In experiments on ZnS (phase not stated), the linear thermal expansion coefficient is 6.3 10⁻⁶/K (273 K). We ran r²SCAN on 10H-zinc sulphide in P63mc and found that its mean linear thermal expansivity at 200 K is 6.1 ppm/°C, its mean linear thermal expansivity at 300 K is 7.4 ppm/°C, its mean linear thermal expansivity at 400 K is 7.9 ppm/°C, its mean linear thermal expansivity at 500 K is 8.1 ppm/°C, its mean linear thermal expansivity at 700 K is 8.4 ppm/°C and its mean linear thermal expansivity at 1000 K is 8.5 ppm/°C.